DFT results

TiVO3 (R3c) by DFT-HSE06 => V/N 10.3 Å^3/atom
K2BiPaO6 (P4/mmm) by DFT-r2SCAN => V/N 15.6 Å^3/atom
Cs2HfTa3O9F3 (P2_13, cubic) by DFT-r2SCAN => V/N 16.6 Å^3/atom
La9C48O8 (P-3m1, trigonal) by r²SCAN+rVV10 => V/N 12.1 Å^3/atom